## orthorhombic CdZnSe<sub>2</sub> (cadmium zinc selenide) [Pmn2<sub>1</sub>], (100) surface, 8.2 Å film
SCAN results
remark: doubtful: it includes the strain energy of another functional's geometry
γ<sub>surf</sub>: 0.31 J/m²

## monoclinic TaNb<sub>2</sub>Al<sub>9</sub> intermetallic [C2/m], (100) surface, 8.5 Å film
DFT (PBEsol) results
electronic DOS in a window of about ±0.2 eV centered on the Fermi energy: 0.815 states/eV per atom

## VCr [Fd-3m]
optB86b-vdW results
computed electronic band gap: 0.00 eV

## NaLiMnBr4 [I-4]
HSE06 hybrid DFT results
θ<sub>D</sub>^el: 104.1 K

## A15 Nb<sub>3</sub>Sn [Pm-3n], substitutional Bi impurity at the Nb site (BiNb), 1 in 24
r2SCAN meta-GGA results
electronic DOS in a window of about ±0.4 eV centered on the Fermi energy: 0.817 states/eV per atom

## trigonal Pt<sub>3</sub>S<sub>2</sub>Se<sub>2</sub>Te<sub>2</sub> [P3m1], neutral Te-on-Pt antisite (TePt) (next to 3 S and 3 Se), 36-atom cell
rVV10 results
electronic DOS in a window of about ±0.4 eV centered on the Fermi energy: 0.341 states/eV per atom

## orthorhombic Ti<sub>5</sub>Pt<sub>5</sub>Ge<sub>3</sub>Si<sub>2</sub> [Imm2], neutral Pt-on-Si antisite (PtSi), 30-atom cell, from the pure elements
vdW-DF2 results
remark: doubtful: it includes the strain energy of another functional's geometry
formation energy: 2.10 eV

## LiZn2GaSe4 [I-42m], Sn substituting for Ga, 1 in 4
HSE06 hybrid DFT results
computed max. energy gap near E<sub>F</sub>: 1.457 eV
computed HOMO-LUMO energy gap ΔE<sub>HL</sub>: 0.000 eV

## trigonal Pd<sub>2</sub>AuAgSn<sub>4</sub> intermetallic [P-3m1], (11-20) surface, 10.4 Å film
DFT-LDA results
computed electronic band gap: 0.00 eV

## cubic HfZrV<sub>4</sub> intermetallic [F-43m], neutral Zr-on-vanadium antisite (Zr<sub>V</sub>), 24-atom cell, from the pure elements
DFT-LDA results
remark: doubtful: it includes the strain energy of another functional's geometry
formation energy: 0.08 eV

## Ti3VIn2 [Amm2]
r2SCAN meta-GGA results
remark: doubtful
ν<sub>VRH</sub>: 0.343
polycrystalline longitudinal elastic wave velocity v<sub>l</sub>: 4.869 km s⁻¹
polycrystalline shear wave velocity: 2.380 km s⁻¹
θ<sub>D</sub>^el: 303.1 K

## monoclinic ScInS<sub>3</sub> (scandium indium sulfide) [P2<sub>1</sub>/m], freestanding sheet, 1 layer
r2SCAN+D3(BJ) results
ionisation energy: 6.79 eV

## rhombohedral ScAl<sub>3</sub>Te<sub>6</sub> (scandium aluminum telluride) [R3]
DFT (PBEsol) results
bulk modulus: 41 GPa

## orthorhombic Rb<sub>2</sub>AsP<sub>2</sub> [Fmmm], neutral P-site vacancy (VP), 30-atom cell
r2SCAN+D4 results
total magnetic moment per cell: 1 μ_B
largest atomic spin magnetic moment: 0.156 μ_B

## trigonal VW<sub>4</sub>CN<sub>4</sub> [P3m1], neutral W-site vacancy (v<sub>W</sub>) (site 4 of 4), 40-atom cell
r2SCAN meta-GGA results
mean radial shift ⟨Δr⟩ of the defect's first neighbours (negative if inward): 0.050 Å
maximum host-atom displacement: 0.115 Å

## InGaAlP3 [Cmc21], (110) surface, 11.6 Å film
PBEsol+D3(BJ) results
EA: 3.79 eV